Calculated properties

Au1 Ca1 Cs1 Te2 (Cmme, No. 67) by optB88-vdW => calculated band gap 1.69 eV